crystal; space group; method; result
Sc3MgNi8; R3m; r2SCAN; "elastic constant (C11) 251 GPa; elastic constant (C12) 110 GPa; elastic constant (C13) 97.2 GPa; elastic constant (C33) 262 GPa; elastic constant (C44) 59.9 GPa; elastic constant (C14) -16.3 GPa"
perovskite LaErO₃; -; r2SCAN; "field gradient Vzz (La) -15.5 ×10²¹ V/m²; field gradient's asymmetry (La) 0.49; quadrupole coupling size (La) 77.0 MHz; highest NQR line (La) 16.1 MHz"
La₃Rh₄As₄; Immm; r2SCAN; states at the Fermi level 0.36 per eV per atom
CsNaCeS₃; P2₁/m; r²SCAN+rVV10; "hole mass (along b) 2.6 m_e; hole mass (along [101]) 3.8 m_e; hole mass (at 7° from [10−1]) 10 m_e"
NiGa₂Se₄; P3̄m1; r²SCAN+rVV10; distance to the next valence band of its spin 0.00 eV
TbPdSb; P6₃/mmc; r2SCAN; "mean Bader charge (Tb) 1.67 e; mean Bader charge (Pd) -0.90 e; mean Bader charge (Sb) -0.77 e"
RbTlCl₂; P4/mmm; r²SCAN+rVV10; volume 28 Å³ per atom
NbFeAl; Amm2; r2SCAN; "mean Bader charge (Nb) 0.62 e; mean Bader charge (Fe) -1.47 e; mean Bader charge (Al) 0.85 e"
Sc₃InS₆; R3; r2SCAN; "hole mass (in the ab plane) 1.3 m_e; hole mass (along c) 0.58 m_e"
Ba₃Sn₂As₄; C2/c; r²SCAN+rVV10; mean electron effective mass 0.46 electron masses
NiPTe; Pmn2₁; r2SCAN; "interband ε2 (0.5 eV) 42; interband ε2 (0.75 eV) 27; interband ε2 (1 eV) 27; interband ε2 (1.25 eV) 22; interband ε2 (1.5 eV) 24; interband ε2 (2 eV) 25"
Ca₃Cu₄Zn₄; Immm; r2SCAN; "nearest neighbours (Cu–Cu) 2.43 Å; nearest neighbours (Cu–Zn) 2.43 Å; nearest neighbours (Ca–Cu) 3.10 Å"